Simulation summary

wurtzite AlN (P63mc), Re_Al, charge +2, spin 1, about C3v symmetry, nucleus: Re with 4 N at 1.91 to 1.97 Å, part of the defect and with the most spin / r2SCAN on HSE06 geometries (remark: transition-metal guests' couplings missed their lab check; the orbital term is left out, and may be large) / anisotropic ¹⁸⁷Re hyperfine constant b (A∥ = a + 2b) 49.9 MHz
4H-SiC, Re_Si, 4H polytype, charge 0, spin 1/2, on the hexagonal site of Si, about Cs symmetry, nucleus: Re with 4 C at 2.00 to 2.01 Å, part of the defect and with the most spin / HSE06 (remark: transition-metal guests' couplings missed their lab check; a mean over unlike nuclei or directions; the orbital term is left out, and may be large) / anisotropic ¹⁸⁷Re hyperfine constant b (A∥ = a + 2b) 175 MHz